Simulation summary

[WC] L12 TiPd3: avg. Fermi velocity v_F = 2.542 10⁵ m/s